Simulation summary

cubic Mg2Ge (110), 9.0 Å film by HSE06 → calculated minimum vertical band gap 0.766 eV [measured: bulk Mg2Ge (Fm-3m): smallest direct gap 1.64 eV]